First-principles data

Task: estimate the optB88-vdW//r2SCAN+rVV10 result for the reaction Ru(tmm)(CO)3 → Ru(tmm)(CO)2* + CO (Ru(tmm)(CO)3 = tricarbonyl(trimethylenemethane)ruthenium) at a full inhibitor layer of (dimethylamino)trimethylsilane (bound by SiMe3(NMe2) + H* → SiC3H9* + C2H7N; 3.9 per nm²) on a-Ta2O5 with an OH site density of 4.7 sites/nm² (1.27 nm² periodic slab model) (remark: not checked against measurements; from a constrained structure, not a true saddle; one patch of a glass that a learned potential made; the slab has a lower form).
Answer: energy of the transition state with respect to the separated reactants 5.45 eV, activation barrier relative to the adsorbed state 6.18 eV and transition-state destabilization by the inhibitor (positive if raised), inhibited minus uninhibited surface at their respective best sites 4.91 eV

Q: What does optB88-vdW//r2SCAN+rVV10 give for the reaction [CH3O3S]* + Hf(NMe2)4 → NMe2* + [CH3O3S]Hf(NMe2)3* (Hf(NMe2)4 = tetrakis(dimethylamido)hafnium) at a full inhibitor layer of methanesulfonic acid (bound by MeSO3H → CH3SO3* + ½ H2; 6.1 per nm²) on bare W(110) surface (1.48 nm² periodic slab model) (remark: not checked against measurements; an inhibitor lifts off the surface, over an unknown barrier; from a constrained structure, not a true saddle; includes a rearrangement of the surface)?
A: The energy of the transition state with respect to the separated reactants is 5.98 eV and the activation barrier relative to the adsorbed state is 6.94 eV.

Q: What does optB88-vdW//r2SCAN+rVV10 give for the reaction [C4H9S]* + HfI4 → I* + [C4H9S]HfI3 at a full inhibitor layer of butanethiol (bound by BuSH → C4H9S* + ½ H2; 6.1 per nm²) on bare Cu(111) (1.48 nm² cell) (remark: not checked against measurements; a higher saddle may lie on the way; a surface atom is drawn up, over an unknown barrier; an inhibitor lifts off the surface, over an unknown barrier; includes a rearrangement of the surface; the top may be a constrained point on the way into the layer)?
A: The energy of the transition state with respect to the separated reactants is 1.33 eV.

Q: What does r2SCAN+rVV10 give for the reaction HfCp(NMe2)3 → C11H22HfN3* + H* (by C-H scission; HfCp(NMe2)3 = (cyclopentadienyl)tris(dimethylamido)hafnium) at a full inhibitor layer of diethyl sulfide (bound by Et2S → C2H5S* + C2H5*; 2.5 per nm²), less one molecule per cell, on bare Ru(0001) (1.57 nm² cell) (remark: not checked against measurements)?
A: The energy of the transition state with respect to the separated reactants is -1.15 eV, the activation barrier relative to the adsorbed state is 0.63 eV, the transition-state destabilization by the inhibitor (positive if raised), inhibited minus uninhibited surface at their respective best sites is 1.90 eV and the ΔE_r for forming the adsorbed products from the non-interacting reactants is -1.93 eV.